Calculations on the SnSrS2(010) surface (P21/m) (t_film = 4.1 Å) with MACE-MPA-0 (machine-learned potential) yield a surface energy of 0.38 J/m².
Calculations on MgSr2Ba (P4mm) with HSE06 yield a calculated band gap of 0.00 eV.
Calculations on Ag2Cu6Rh (Imm2) with r²SCAN+SOC yield a density of states within about 0.4 eV of the Fermi level of 0.432 states/eV per atom.
With mTASK, we obtain for Te substituting for S (site 2 of 2) in a sheet of ZrS2I2 (1 in 12) an electron affinity of 4.10 eV.
Calculations on La2Si2O7 (C2/m) with PBEsol yield a static dielectric constant of 10.9.
Calculations on a nanosheet of TiZr2S4Se2 (Cm) (2-layer slab) with rVV10 yield a hole mass (harmonic mean over directions) of 0.248 m_e.
With r²SCAN, we obtain for a neutral Pt-on-Ni antisite defect (site 3 of 3) in Ni3Pt3Fe2 (Pmmm) (32-atom host supercell) a mean outward shift of the defect site's first shell of neighbours of 0.039 Å and a largest shift of a host atom of 0.066 Å.
Calculations on F substituting for O in Mg2ZrO4 (I41/amd) (1 in 16) with PBEsol yield a calculated widest gap near the Fermi level of 3.328 eV and a calculated gap between filled and empty levels of 0.323 eV.